Relaxed structures from a DFT study of interstitial O near the interface of amorphous Al2O3 on amorphous InGaZnO4

They can include metastable forms and reference structures, such as a clean host or a free molecule. Learned potentials proposed many of the starting structures, and made any amorphous part.

A periodic cell (Al52Ga20In20O159Zn20, charge +1, net moment 1 μB), relaxed in r2SCAN:
271
Lattice="11 0 0 0 11 0 0 0 25.6374" pbc="T T T"
O 7.59 9.486 0.239
O 0.289 9.917 0.255
Ga 8.29 3.748 0.354
In 2.578 3.945 0.529
Zn 6.959 0.254 0.705
Zn 3.578 0.529 0.716
O 5.703 7.179 0.663
Ga 5.702 5.296 1.105
O 8.98 5.321 1.11
In 3.58 7.506 1.113
In 9.425 9.089 1.092
O 5.896 3.218 1.194
In 10.961 6.136 1.196
O 1.397 7.718 1.153
O 3.849 5.379 1.346
O 9.082 2.645 1.629
O 3.363 9.792 1.605
O 3.11 2.197 1.654
Zn 10.984 2.881 1.665
O 0.421 0.963 1.767
Zn 1.486 9.643 1.859
O 0.941 4.456 2.189
O 5.819 0.281 2.34
O 8.819 10.583 2.518
Ga 5.817 2.103 2.593
O 9.666 7.527 2.553
O 6.412 5.552 2.882
Zn 8.461 5.802 2.973
Ga 10.396 0.295 3.134
O 4.331 7.692 3.112
Ga 2.871 2.014 3.451
Zn 8.869 2.845 3.542
O 0.424 9.713 3.509
In 4.314 9.873 3.495
O 1.09 6.7 3.708
O 7.171 2.059 3.852
O 4.618 2.676 3.906
Zn 5.005 4.692 3.994
Ga 1.353 4.856 3.983
Ga 10.769 7.958 3.983
O 2.939 0.347 4.16
In 7.438 10.917 4.212
O 9.36 4.534 4.26
Zn 2.908 7.109 4.306
In 6.072 7.328 4.314
O 1.644 2.986 4.359
O 10.104 1.442 4.538
O 6.069 9.396 4.472
O 3.218 5.173 4.582
O 7.963 6.901 5.024
Zn 1.634 10.174 5.031
O 2.999 8.83 5.147
Ga 5.745 2.408 5.519
O 6.187 4.221 5.541
O 8.803 10.07 5.586
Zn 0.129 2.898 5.652
O 10.702 8.103 5.778
O 0.846 4.871 5.897
O 6.653 0.911 6.013
In 8.29 4.985 5.966
O 5.073 6.807 6.123
In 2.793 4.033 6.385
O 4.148 2.319 6.581
In 9.805 0.508 6.651
Zn 0.309 6.501 6.737
In 8.722 8.23 6.655
O 0.88 10.733 6.732
In 3.923 8.285 6.955
Zn 2.753 0.896 7.085
O 9.732 2.607 7.062
O 1.508 2.502 7.168
O 4.187 10.383 7.343
Zn 5.655 5.368 7.356
O 9.425 6.257 7.383
O 1.799 7.625 7.591
In 6.392 10.821 7.734
O 7.428 4.417 7.797
O 7.017 8.798 7.795
Ga 0.837 9.227 7.833
O 3.994 4.502 8.053
O 8.453 0.393 8.322
In 8.07 2.549 8.513
Ga 4.389 2.691 8.53
O 10.132 8.918 8.47
O 6.054 1.872 8.641
In 0.248 3.052 8.767
Zn 8.52 5.522 9.01
O 3.314 1.156 9.111
O 4.201 8.303 9.08
Ga 3.869 10.196 9.241
O 5.924 6.093 9.253
O 1.942 9.725 9.318
O 10.933 1.099 9.455
O 9.459 3.845 9.63
Zn 2.226 7.582 9.568
In 6.307 8.133 9.642
O 5.662 10.404 9.904
Zn 1.623 0.498 10.036
O 1.693 3.877 9.999
Ga 9.974 7.905 10.031
O 8.297 7.08 10.191
In 9.348 0.136 10.313
Ga 4.652 5.261 10.262
O 4.539 3.385 10.377
O 0.456 6.906 10.364
Zn 6.018 1.374 10.562
O 7.961 1.683 10.633
O 3.16 6.367 10.75
Ga 2.879 2.967 11.167
O 9.729 9.335 11.24
O 2.169 1.356 11.65
In 1.224 5.309 11.567
In 9.157 3.035 11.656
O 3.398 9.346 11.778
Zn 7.447 6.334 11.906
Ga 4.206 7.483 11.939
O 5.388 5.895 11.972
O 5.901 8.429 11.959
O 5.193 1.227 12.272
O 10.994 3.612 12.262
Zn 5.059 10.311 12.262
O 8.094 4.637 12.4
O 10.084 1.001 12.479
O 2.813 4.151 12.553
Ga 0.891 1.259 12.931
Ga 9.794 8.838 13.017
O 8.277 7.714 13.215
O 0.561 8.246 13.335
Ga 2.293 9.127 13.262
Zn 4.349 4.86 13.372
O 3.254 7.375 13.49
O 0.657 5.573 13.62
Ga 5.935 2.051 13.692
O 7.803 2.245 13.697
Ga 6.667 8.416 13.767
O 1.461 10.738 13.839
O 5.87 3.854 14.043
Al 0.067 3.979 14.035
Al 7.747 4.113 14.048
O 6.246 10.172 14.042
O 0.788 2.365 14.38
In 9.296 1.019 14.534
O 9.502 9.915 14.465
Al 0.669 6.977 14.581
O 9.443 3.962 14.784
O 7.43 5.591 15.065
O 3.043 9.239 15.101
O 5.707 7.605 15.24
O 4.085 5.689 15.304
Al 3.613 7.518 15.308
O 5.335 1.444 15.386
O 10.197 7.271 15.491
Al 1.843 10.432 15.573
Al 6.203 10.914 15.639
O 1.947 6.767 15.736
O 3.074 3.367 15.819
Al 5.775 5.672 15.806
O 0.659 4.197 16.049
Al 8.67 6.507 15.984
Al 9.798 8.992 15.952
O 7.866 0.328 16.076
Al 1.466 2.52 16.055
Al 2.462 5.048 16.055
O 2.161 0.95 16.32
O 10.133 1.796 16.425
Al 4.607 2.731 16.434
O 8.18 8.25 16.352
O 0.398 9.693 16.386
Al 9.795 3.671 16.59
O 5.667 4.113 16.815
O 5.529 9.757 16.808
Al 6.502 8.18 16.945
O 8.065 3.022 17.03
O 8.991 5.264 17.208
O 3.93 7.657 17.282
Al 8.471 1.374 17.352
O 6.621 6.343 17.373
Al 7.247 4.45 17.581
O 2.495 5.2 17.829
O 2.715 10.156 17.776
O 4.257 1.853 17.942
Al 4.172 9.291 17.858
O 1.494 2.566 18.04
Al 0.941 9.594 18.108
Al 2.569 0.996 18.165
Al 2.693 6.871 18.325
O 6.729 1.183 18.456
O 10.304 3.522 18.468
O 1.335 7.943 18.545
O 6.883 10.863 18.468
Al 1.146 4.316 18.651
O 6.671 8.396 18.739
O 10.187 9.135 18.654
O 9.352 0.892 18.813
Al 10.91 1.843 18.806
O 0.869 0.235 18.871
O 0.128 5.752 18.96
Al 9.451 5.059 19.222
Al 7.19 6.727 19.179
O 7.461 4.744 19.325
Al 10.667 7.46 19.315
O 8.926 6.839 19.382
Al 4.966 1.643 19.572
O 4.511 9.297 19.667
Al 9.439 10.348 19.696
O 3.424 6.715 19.941
Al 6.344 9.755 19.929
O 3.267 0.921 19.966
O 1.903 4.203 20.337
O 5.922 6.368 20.383
O 0.45 1.938 20.528
O 5.918 2.845 20.515
O 7.977 10.078 20.555
O 5.634 0.367 20.688
Al 0.962 0.201 20.77
Al 6.127 4.636 20.842
Al 4.781 7.702 20.779
O 2.021 9.733 20.853
Al 3.698 10.433 20.938
O 9.76 4.691 20.954
O 0.071 7.497 21.042
Al 2.922 5.462 21.069
O 10.398 10.449 21.137
Al 1.325 3.018 21.533
O 6.161 8.743 21.504
O 4.351 4.591 21.675
Al 6.604 1.651 21.833
Al 0.025 5.791 21.824
Al 1.629 8.163 21.808
O 3.578 8.23 22.035
O 1.796 6.271 22.152
Al 7.585 9.578 22.2
O 8.263 2.336 22.27
O 7.182 4.857 22.327
Al 8.866 4.204 22.415
O 2.708 2.467 22.547
O 1.036 0.453 22.569
O 0.444 3.998 22.663
O 3.904 10.944 22.713
Al 10.604 10.255 22.917
O 6.923 0.084 22.959
Al 4.152 3.392 22.964
O 9.059 9.082 23.046
O 5.61 2.398 23.138
O 9.759 5.94 23.102
Al 2.504 0.854 23.331
O 0.757 8.857 23.304
O 5.027 6.433 23.595
Al 6.582 5.765 23.741
Al 4.141 7.896 23.663
Al 9.281 7.46 23.805
Al 5.339 10.819 23.767
Al 8.748 1.763 23.901
O 10.016 0.546 24.207
O 9.326 3.549 24.223
O 7.574 7.178 24.211
O 5.361 9.116 24.267
Al 0.114 3.943 24.361
O 4.082 3.487 24.725
O 2.829 8.039 24.789
O 2.182 0.527 24.989
Al 5.729 2.64 25.041
Al 1.048 8.391 25.043
O 6.705 4.608 25.115
O 5.2 0.811 25.235
O 7.514 1.941 25.182
O 1.009 5.159 25.235
Al 6.563 8.23 25.236
O 10.272 7.66 25.262
O 0.602 2.577 25.364
Al 0.472 0.745 25.533

A periodic cell (Al52Ga20In20O159Zn20, charge +2), relaxed in r2SCAN:
271
Lattice="11 0 0 0 11 0 0 0 25.6374" pbc="T T T"
O 7.595 9.474 0.228
O 0.331 9.911 0.288
Ga 8.32 3.857 0.389
In 2.624 3.942 0.518
Zn 6.959 0.242 0.686
Zn 3.594 0.536 0.696
O 5.732 7.175 0.674
Ga 5.716 5.296 1.111
In 3.604 7.508 1.081
In 9.435 9.103 1.075
O 5.891 3.236 1.183
O 8.98 5.411 1.179
In 10.983 6.161 1.219
O 1.424 7.714 1.154
O 3.866 5.382 1.348
O 9.119 2.716 1.617
O 3.38 9.801 1.598
O 3.126 2.197 1.658
Zn 0.028 2.9 1.666
O 0.445 0.987 1.775
Zn 1.508 9.613 1.884
O 0.956 4.479 2.209
O 5.847 0.3 2.357
O 8.821 10.633 2.462
Ga 5.82 2.131 2.589
O 9.671 7.59 2.578
O 6.402 5.542 2.908
Zn 8.474 5.873 3.039
Ga 10.398 0.306 3.111
O 4.311 7.687 3.101
Ga 2.86 2.029 3.452
Zn 8.87 2.883 3.521
O 0.434 9.743 3.529
In 4.307 9.874 3.492
O 1.047 6.72 3.741
O 7.176 2.108 3.847
O 4.611 2.7 3.906
Zn 4.976 4.704 3.995
Ga 1.342 4.873 4.003
Ga 10.754 8.011 4.018
In 7.395 10.925 4.127
O 2.953 0.363 4.162
O 9.389 4.545 4.285
Zn 2.875 7.125 4.268
In 6.044 7.313 4.309
O 1.65 3.004 4.387
O 10.116 1.475 4.502
O 6.062 9.373 4.451
O 3.205 5.198 4.607
O 7.949 6.872 5.01
Zn 1.65 10.217 5.048
O 2.977 8.833 5.134
Ga 5.695 2.411 5.519
O 8.78 10.059 5.475
O 6.158 4.231 5.586
Zn 0.12 2.949 5.666
O 10.66 8.133 5.825
O 6.545 0.867 5.928
O 0.842 4.9 5.924
In 8.318 4.966 5.987
O 5.071 6.816 6.146
In 2.779 4.054 6.418
In 9.767 0.549 6.49
O 4.12 2.338 6.612
In 8.658 8.242 6.607
O 0.829 10.757 6.726
Zn 0.279 6.519 6.758
In 3.864 8.271 6.949
O 9.693 2.647 7.028
Zn 2.707 0.921 7.116
O 1.478 2.528 7.198
Zn 5.663 5.362 7.345
O 4.117 10.376 7.325
O 9.395 6.285 7.412
O 1.739 7.662 7.603
In 6.318 10.801 7.656
O 7.419 4.426 7.809
O 7.011 8.795 7.789
Ga 0.78 9.268 7.848
O 8.403 0.403 8.123
O 4 4.516 8.086
In 8.058 2.528 8.518
O 6.049 1.859 8.642
Ga 4.382 2.677 8.568
O 10.08 9.032 8.586
In 0.204 3.04 8.797
Zn 8.523 5.497 9.043
O 3.291 1.142 9.124
O 4.161 8.296 9.072
O 5.897 6.098 9.227
Ga 3.836 10.197 9.233
O 1.907 9.737 9.327
O 10.905 1.101 9.512
Zn 2.203 7.614 9.576
In 6.286 8.14 9.649
O 9.397 3.792 9.658
O 5.669 10.362 9.803
O 1.646 3.879 10.026
In 9.321 10.904 9.967
Zn 1.595 0.49 10.094
Ga 9.948 7.891 10.099
Ga 4.594 5.252 10.206
O 8.277 7.056 10.211
O 0.443 6.904 10.334
O 4.494 3.386 10.385
Zn 6.08 1.227 10.542
O 8.027 1.478 10.571
O 3.137 6.375 10.731
Ga 2.845 2.972 11.185
O 9.724 9.349 11.27
In 1.166 5.334 11.573
O 2.132 1.374 11.68
In 9.135 2.804 11.728
O 3.369 9.341 11.781
O 5.387 5.87 11.929
Zn 7.481 6.276 11.945
Ga 4.195 7.484 11.918
O 5.88 8.427 11.936
O 5.18 1.192 12.211
O 10.872 3.714 12.257
O 8.095 4.539 12.37
Zn 4.985 10.293 12.376
O 2.81 4.221 12.529
O 10.096 1.061 12.734
Ga 0.916 1.22 13.032
Ga 9.773 8.909 13.066
O 8.278 7.72 13.189
Ga 2.274 9.102 13.284
Zn 4.346 4.9 13.377
O 0.53 8.265 13.37
O 3.255 7.33 13.463
Ga 5.91 2.018 13.64
O 0.583 5.616 13.602
O 7.767 2.184 13.711
Ga 6.677 8.417 13.757
O 1.506 10.72 13.892
O 5.854 3.833 13.955
Al 7.731 4.063 14.039
O 6.228 10.171 14.034
Al 0.038 4.016 14.069
O 0.997 2.53 14.269
O 9.449 9.915 14.547
Al 0.636 6.986 14.615
In 9.268 1.04 14.751
O 9.403 3.833 14.813
O 7.431 5.575 15.014
O 3.101 9.217 15.062
O 5.714 7.596 15.204
O 5.301 1.445 15.326
O 4.113 5.678 15.298
Al 3.638 7.496 15.288
O 10.185 7.228 15.565
Al 1.928 10.412 15.637
Al 6.157 10.918 15.641
O 1.965 6.772 15.706
O 3.046 3.393 15.798
Al 5.802 5.681 15.819
Al 1.379 2.521 16.041
O 0.645 4.271 16.017
Al 2.435 5.045 16.05
Al 8.629 6.475 16.014
Al 9.799 8.964 16.013
O 7.8 0.302 16.19
O 2.191 0.99 16.272
O 8.163 8.227 16.335
O 0.428 9.654 16.349
O 10.503 1.886 16.366
Al 4.569 2.744 16.368
Al 9.781 3.568 16.636
O 5.726 4.076 16.742
O 5.507 9.744 16.773
Al 6.485 8.202 16.909
O 8.06 2.804 17.202
O 8.908 5.144 17.176
O 3.946 7.648 17.256
O 6.621 6.364 17.359
Al 7.256 4.313 17.61
O 2.692 10.152 17.643
Al 7.886 1.148 17.747
O 2.502 5.203 17.826
Al 4.155 9.298 17.812
O 4.241 1.892 17.859
O 1.501 2.583 18.033
Al 2.579 1.04 18.105
Al 0.948 9.584 18.064
Al 2.722 6.869 18.309
O 10.298 3.515 18.474
O 1.367 7.95 18.537
O 6.466 0.548 18.619
Al 1.15 4.304 18.635
O 10.182 9.103 18.578
O 9.325 0.809 18.709
Al 10.87 1.805 18.684
O 6.715 8.48 18.684
O 0.855 0.213 18.825
O 0.115 5.755 18.865
Al 7.19 6.78 19.131
Al 9.445 5.049 19.19
Al 10.686 7.449 19.247
O 7.467 4.708 19.329
O 8.932 6.834 19.307
Al 5.044 1.504 19.396
O 4.516 9.321 19.595
Al 6.359 9.948 19.739
Al 9.47 10.321 19.657
O 3.275 0.886 19.854
O 3.461 6.728 19.919
O 5.794 2.811 20.421
O 1.86 4.26 20.355
O 5.956 6.372 20.352
O 0.443 1.942 20.456
O 7.969 10.13 20.465
Al 0.979 0.22 20.716
Al 4.839 7.756 20.716
O 5.481 0.306 20.794
Al 6.171 4.603 20.785
O 9.821 4.788 20.92
O 2.057 9.766 20.858
Al 3.74 10.473 20.915
Al 2.963 5.479 21.047
O 0.132 7.508 20.977
O 10.432 10.413 21.095
O 8.127 1.963 21.257
O 6.181 8.77 21.438
Al 1.282 3.02 21.506
Al 6.414 1.543 21.742
O 4.387 4.614 21.671
Al 0.096 5.835 21.779
Al 1.682 8.205 21.783
O 3.618 8.225 22.007
O 1.835 6.302 22.141
Al 7.571 9.623 22.108
O 7.251 4.836 22.307
O 8.745 2.504 22.417
Al 9.016 4.405 22.449
O 1.01 0.5 22.537
O 2.697 2.494 22.524
O 0.399 4.003 22.668
O 3.878 10.95 22.745
O 6.899 0.094 22.943
Al 4.171 3.391 22.933
Al 10.62 10.271 22.882
O 9.05 9.127 22.998
O 5.684 2.455 23.102
O 9.811 6.014 23.066
Al 2.486 0.873 23.312
O 0.764 8.871 23.285
O 5.044 6.41 23.631
Al 4.154 7.879 23.634
Al 6.609 5.747 23.712
Al 9.292 7.524 23.78
Al 5.331 10.786 23.767
Al 8.879 1.81 24.091
O 7.6 7.166 24.19
O 10.073 0.533 24.277
O 5.361 9.091 24.269
O 9.379 3.63 24.356
Al 0.18 3.95 24.388
O 4.11 3.468 24.7
O 2.838 8.026 24.765
O 2.2 0.519 24.974
Al 5.766 2.643 25.022
Al 1.065 8.401 25.031
O 6.742 4.62 25.118
O 5.223 0.813 25.222
O 7.535 1.938 25.207
O 10.285 7.682 25.246
Al 6.581 8.211 25.215
O 1.05 5.177 25.255
O 0.664 2.577 25.371
Al 0.521 0.733 25.559

A periodic cell (Al52Ga20In20O159Zn20, charge +2), relaxed in r2SCAN:
271
Lattice="11 0 0 0 11 0 0 0 25.6374" pbc="T T T"
O 7.575 9.49 0.233
Ga 8.291 3.759 0.33
O 0.276 9.92 0.25
In 2.573 3.959 0.53
Zn 6.966 0.257 0.727
Zn 3.544 0.542 0.711
O 5.707 7.193 0.696
Ga 5.692 5.302 1.107
O 8.977 5.327 1.118
In 3.574 7.517 1.107
In 9.409 9.092 1.068
O 5.863 3.227 1.199
In 10.957 6.147 1.191
O 1.388 7.726 1.158
O 3.841 5.39 1.361
O 9.091 2.685 1.629
O 3.343 9.814 1.625
O 3.086 2.204 1.668
Zn 0.001 2.892 1.654
O 0.409 0.969 1.751
Zn 1.463 9.648 1.857
O 0.935 4.475 2.198
O 5.835 0.297 2.39
O 8.781 10.624 2.461
Ga 5.797 2.129 2.604
O 9.635 7.55 2.554
O 6.395 5.551 2.898
Zn 8.447 5.826 2.97
Ga 10.361 0.307 3.095
O 4.296 7.695 3.118
Ga 2.842 2.031 3.463
Zn 8.857 2.88 3.531
O 0.389 9.733 3.51
In 4.274 9.882 3.517
O 1.036 6.717 3.734
O 7.153 2.123 3.863
O 4.591 2.707 3.916
Zn 4.964 4.712 3.987
Ga 1.326 4.875 3.997
Ga 10.722 7.989 3.993
In 7.369 10.927 4.144
O 2.921 0.374 4.199
O 9.366 4.562 4.259
Zn 2.858 7.128 4.284
In 6.039 7.326 4.311
O 1.624 3.012 4.377
O 10.1 1.473 4.494
O 6.026 9.387 4.49
O 3.192 5.2 4.605
O 7.934 6.9 5.024
Zn 1.597 10.199 5.036
O 2.95 8.84 5.141
Ga 5.714 2.43 5.515
O 8.767 10.065 5.477
O 6.156 4.255 5.574
Zn 0.128 2.942 5.67
O 10.651 8.134 5.799
O 0.838 4.906 5.929
O 6.568 0.892 5.952
In 8.313 4.998 5.97
O 5.057 6.824 6.145
In 2.784 4.072 6.423
In 9.762 0.548 6.49
O 4.138 2.358 6.61
In 8.659 8.254 6.61
Zn 0.285 6.538 6.749
O 0.822 10.763 6.728
In 3.87 8.292 6.946
O 9.711 2.64 7.028
Zn 2.733 0.928 7.086
O 1.496 2.529 7.186
Zn 5.668 5.376 7.34
O 4.135 10.391 7.326
O 9.4 6.3 7.405
O 1.742 7.68 7.604
In 6.334 10.819 7.675
O 7.43 4.431 7.793
O 7.019 8.814 7.804
Ga 0.794 9.287 7.864
O 8.42 0.408 8.14
O 4.011 4.528 8.089
In 8.075 2.538 8.512
O 6.066 1.87 8.65
Ga 4.398 2.688 8.559
O 10.092 9.044 8.59
In 0.227 3.051 8.786
Zn 8.528 5.509 9.028
O 3.304 1.159 9.113
O 4.174 8.314 9.069
O 5.917 6.108 9.224
Ga 3.85 10.217 9.234
O 1.925 9.753 9.335
O 10.914 1.126 9.534
O 9.421 3.811 9.64
Zn 2.227 7.627 9.575
In 6.297 8.15 9.654
O 5.67 10.386 9.835
O 1.688 3.884 9.999
In 9.337 10.92 9.99
Zn 1.61 0.514 10.082
Ga 9.965 7.897 10.094
Ga 4.619 5.255 10.204
O 8.296 7.061 10.207
O 0.467 6.918 10.33
O 4.529 3.388 10.381
Zn 6.094 1.274 10.563
O 8.047 1.504 10.578
O 3.161 6.383 10.73
Ga 2.873 2.973 11.169
O 9.737 9.347 11.276
In 1.206 5.342 11.55
O 2.188 1.366 11.674
In 9.189 2.836 11.698
O 3.404 9.337 11.794
O 5.408 5.868 11.929
Zn 7.506 6.272 11.93
Ga 4.221 7.48 11.928
O 5.909 8.42 11.932
O 10.948 3.704 12.219
O 5.222 1.208 12.25
Zn 5.031 10.302 12.346
O 8.122 4.54 12.358
O 2.842 4.217 12.516
O 10.147 1.07 12.704
Ga 0.966 1.23 13.02
Ga 9.803 8.89 13.066
O 8.307 7.702 13.2
Ga 2.311 9.103 13.292
Zn 4.375 4.883 13.37
O 0.57 8.262 13.368
O 3.29 7.331 13.481
O 0.656 5.611 13.595
Ga 5.942 2.036 13.686
O 7.803 2.199 13.716
Ga 6.698 8.394 13.752
O 1.535 10.723 13.895
O 5.892 3.854 13.995
Al 0.111 4.005 14.017
Al 7.792 4.061 14.031
O 6.263 10.15 14.026
O 1.068 2.528 14.271
O 9.493 9.914 14.539
Al 0.686 6.979 14.609
In 9.333 1.054 14.696
O 9.486 3.864 14.767
O 7.483 5.548 15.037
O 3.115 9.204 15.091
O 5.743 7.562 15.203
O 4.129 5.654 15.313
Al 3.666 7.479 15.307
O 5.336 1.422 15.373
O 10.224 7.24 15.54
Al 1.937 10.404 15.634
Al 6.211 10.892 15.625
O 1.993 6.757 15.727
Al 5.827 5.612 15.795
O 3.087 3.362 15.859
O 0.689 4.255 16.038
Al 8.682 6.478 16.002
Al 9.83 8.965 16.003
O 7.856 0.346 16.124
Al 1.416 2.494 16.051
Al 2.469 5.024 16.071
O 2.228 0.96 16.306
O 10.541 1.879 16.353
Al 4.596 2.696 16.443
O 8.195 8.22 16.351
O 0.454 9.654 16.375
Al 9.877 3.615 16.594
O 5.533 9.701 16.744
O 5.755 4.031 16.773
Al 6.51 8.149 16.916
O 8.186 2.888 17.053
O 8.995 5.19 17.189
O 6.644 6.316 17.348
O 3.966 7.635 17.285
Al 8.084 1.246 17.618
Al 7.319 4.337 17.57
O 2.733 10.133 17.723
O 2.51 5.196 17.847
Al 4.202 9.28 17.843
O 4.251 1.841 17.956
Al 2.582 1 18.148
O 1.533 2.563 18.057
Al 0.965 9.569 18.093
Al 2.722 6.862 18.323
O 6.721 10.986 18.437
O 10.336 3.513 18.472
O 1.351 7.923 18.551
O 10.184 9.101 18.604
O 9.369 0.833 18.736
O 6.644 1.393 18.73
Al 10.917 1.81 18.709
Al 1.176 4.287 18.662
O 6.697 8.406 18.71
O 0.884 0.207 18.838
O 0.141 5.728 18.985
Al 7.192 6.709 19.136
Al 9.458 5.021 19.221
O 7.468 4.695 19.311
O 8.934 6.808 19.344
Al 10.674 7.438 19.284
Al 4.941 1.657 19.599
O 4.525 9.301 19.649
Al 9.457 10.318 19.67
O 3.437 6.715 19.945
Al 6.364 9.795 19.881
O 3.237 0.92 19.973
O 1.915 4.199 20.353
O 5.936 6.367 20.358
O 0.44 1.924 20.478
O 7.984 10.13 20.541
O 5.837 2.874 20.595
Al 0.991 0.202 20.732
O 5.575 0.358 20.745
Al 4.8 7.717 20.756
Al 6.116 4.65 20.857
O 2.055 9.732 20.856
Al 3.737 10.453 20.943
O 9.743 4.683 20.96
O 0.074 7.487 21.022
Al 2.922 5.471 21.074
O 10.437 10.403 21.096
Al 1.312 2.989 21.514
O 6.181 8.752 21.473
O 4.346 4.639 21.73
Al 0.015 5.767 21.823
Al 1.646 8.179 21.8
Al 6.57 1.65 21.853
O 3.596 8.202 22.035
O 1.775 6.287 22.138
Al 7.584 9.597 22.178
O 8.234 2.34 22.272
O 7.171 4.868 22.338
Al 8.844 4.191 22.414
O 1.024 0.469 22.542
O 2.705 2.465 22.541
O 0.447 3.992 22.65
O 3.893 10.932 22.742
Al 10.607 10.259 22.885
O 6.926 0.088 22.978
Al 4.141 3.392 22.975
O 9.059 9.085 23.02
O 9.759 5.944 23.1
O 5.593 2.386 23.176
Al 2.492 0.851 23.321
O 0.757 8.863 23.291
O 5.028 6.439 23.67
Al 4.139 7.903 23.668
Al 6.586 5.768 23.757
Al 9.278 7.468 23.791
Al 5.334 10.823 23.786
Al 8.723 1.749 23.896
O 10.007 0.545 24.189
O 9.317 3.549 24.215
O 7.578 7.181 24.221
Al 0.109 3.943 24.348
O 5.354 9.118 24.273
O 4.067 3.488 24.738
O 2.821 8.049 24.791
O 2.162 0.528 24.98
Al 1.04 8.4 25.035
Al 5.71 2.629 25.06
O 6.709 4.619 25.135
O 7.511 1.949 25.201
O 0.999 5.159 25.233
Al 6.554 8.228 25.236
O 5.198 0.801 25.271
O 10.27 7.662 25.252
O 0.589 2.58 25.357
Al 0.454 0.749 25.515
